The neutral point defect Cr_{Al} (next to 12 Al) in cubic Al₇Cr [Fm-3m] (periodic cell with 32 atoms) was studied in hybrid DFT (HSE06) (remark: doubtful), where its total spin moment per cell equals 17.63 μB. Within rMS-RPBEl, cubic Sc₄SeTe₃ [Pm-3m] is found to have an atomic volume of 24.6 Å3/atom. Within PET-MAD-S 1.6 (machine-learned potential), monoclinic AuPd₄Sn (1 1 0) [C2/m] (d_slab = 7.1 Å) is found to have an E_surf of 1.53 J m⁻². Ga substituting for Ge (site 2 of 4) in SnGe5 [C2221] (1 in 20) was studied in PET-OMat-S (machine-learned potential), where its substitutional energy equals 0.04 eV. orthorhombic AlCoNb (0 1 0) [Pnma] (d_slab = 3.9 Å) was studied in HSEsol, where its theoretical energy gap equals 0.00 eV. Within PET-OMat-S (machine-learned potential), trigonal Al₃Ru₆TaTi₂ [P-3m1] is found to have a lowest zone-center optical phonon frequency (negative if imaginary) of 86.92 1/cm. triclinic CsHO₇S₂ [P-1] was studied in hybrid DFT (HSE06), where its atomic volume equals 17.2 Å3/atom. Within DFT-LDA, trigonal GeMg₄O₈Si [P3m1] is found to have an atomic volume of 10.4 Å3/atom.